Computed values

crystal & system & theory & remark & result \\
\hline
amorphous In-Ga oxide (In:Ga = 1:1) & O atom (bonded to 3 Ga; 3.81 Å from the defect) at an O vacancy holding two H (charge 0; as two H on metals; the missing O was bonded to 2 In and 2 Ga; nearest metals Ga at 2.2 Å, Ga at 2.2 Å, In at 2.3 Å, In at 2.8 Å and In at 3.4 Å) & LAK on r2SCAN geometries & such values missed their lab check; a learned potential made the glass & ¹⁷O quadrupolar coupling constant C_Q 4.53 MHz \\
non-crystalline In-Zn oxide of metal composition In:Zn = 1:2 & O atom (bonded to 2 In and 2 Zn at 1.94 to 2.18 Å), defect-free, quenched sample 7 & HSE06 on r2SCAN geometries & such values missed their lab check; a learned potential made the glass & ¹⁷O quadrupolar coupling constant C_Q -2.19 MHz \\
non-crystalline In-Ga oxide of metal composition In:Ga = 2:1 & O atom (bonded to 3 In and 1 Ga; 3.23 Å from the defect) at an O vacancy (charge 0; the missing O was bonded to 2 In and 2 Ga; nearest metals Ga at 1.6 Å, In at 2.1 Å, Ga at 2.2 Å, In at 2.4 Å and Ga at 3.4 Å) & r2SCAN meta-GGA & such values missed their lab check; a learned potential made the glass; the structure isn't a minimum in HSE06 & ¹⁷O quadrupolar coupling constant C_Q 3.16 MHz; EFG asymmetry parameter η 0.76 \\
non-crystalline In–Ga–Zn oxide with [In]:[Ga]:[Zn] = 1:2:1 & O atom (bonded to 2 In and 2 Ga; 2.72 Å from the defect) at an O vacancy (charge 0; the missing O was bonded to 1 In and 2 Ga; nearest metals Ga at 1.6 Å, In at 1.9 Å, Ga at 2.4 Å, Zn at 2.8 Å and In at 3.6 Å) & LAK on r2SCAN geometries & such values missed their lab check; a learned potential made the glass & ¹⁷O quadrupolar coupling constant C_Q -1.87 MHz \\